According to r2SCAN, a self-trapped hole in Ag2SiSe3 (P21/c) (remark: no self-trapped carrier was found) has a polaron binding energy of 0.00 eV.

At the r²SCAN on a learned potential's paths level, Zn vacancy (V_Zn) diffusion in chalcopyrite ZnSnP2 (ion charge: 2, path: the easiest) shows a barrier height for migration of 1.82 eV.

At the r²SCAN with HSE06 band edges level, interstitial O in Sr3CaO4 (Cmmm) (in the growth that favours it most) shows a ΔE_f(q = +1) with the Fermi energy at the VBM of 1.79 eV, a ΔE_f(q = 0) with the Fermi energy at the VBM of 1.63 eV, a ΔE_f(q = -1) with the Fermi energy at the VBM of 4.94 eV and a ΔE_f(q = -2) with the Fermi energy at the VBM of 7.57 eV.

According to r²SCAN+rVV10, the (101) surface of C12H12F4O8Zn (P-1) (ending in H (out of HF) over H, half a plane of H2C2O2, F (out of HF) and H2CF, from the bulk band edges) has an electron affinity of 2.43 eV.

According to HSE06, trigonal AcIF2 (P-3m1) has a calculated E_g (1L) of 5.56 eV.

According to r²SCAN+rVV10 with HSE06 band edges, In-site Sn in monoclinic InAl2Sb3 (Cc) has a free-to-bound emission linewidth at 300 K (hole capture in charge state 0) of 0.20 eV.

At the r2SCAN level, the (110) surface of Cu2C3S3 (P-1) (ending in half a plane of Cu over S) shows an isotropic surface stress f (tensile positive) of 0.7 N/m.

At the HSE06 level, the (101) surface of Mg2TeSe (I-42d) (ending in half a plane of Te over Mg, from the bulk band edges) shows an electron affinity of 3.36 eV.

According to r2SCAN, the (0 0 1) surface plane of tetragonal Zr2PdH2 (I4/mmm) (Zr-terminated, with 2 H beneath and, on the other side, Pd-terminated, with Zr beneath) has a γ_avg of 1.92 J/m2 and a half the trace of the mean surface stress tensor (tensile positive) of 1.7 N/m.

At the r2SCAN level, the (1 0 0) surface plane of olivine-type Ca2SiS4 (Ca-terminated, with 2 S beneath) shows an outward relaxation of surface Ca atoms relative to the slab center of -1.28 Å.

According to r²SCAN+rVV10 with HSE06 band edges, interstitial H in trigonal SrCa2Se3 (P-3m1) has a zero-phonon line for electron capture in charge state 0 of 1.79 eV, a structural relaxation energy after a defect of charge 0 captures an electron of 0.75 eV, an average phonon energy for electron capture in charge state 0 of 28 meV, a Huang–Rhys factor (lower bound) for electron capture in the 0 charge state of 26.4, a classical barrier for electron capture by multiphonon emission at a center of charge 0 of 0.37 eV and a luminescence peak if a centre of charge 0 captures an electron radiatively of 1.05 eV.

According to r2SCAN, a random alloy of Nb0.25Al0.75B2 (P6/mmm) has a mean atomic volume of 8.7 Å3/atom.